Computed values

When the point defect Cr_Ti in tetragonal SrTiO3 (charge -1, spin 3/2, about C1 symmetry, nucleus: Ti with 6 O at 1.91 to 2.02 Å, 3.88 Å from the atom with the most spin, mean of 3 alike) is calculated with r²SCAN on HSE06 geometries (remark: not checked against measurements; some of the distortion may be the host's own; its structure isn't quite that of the measured centre), the quadrupole coupling eQVzz/h of ⁴⁷Ti is -6.33 MHz.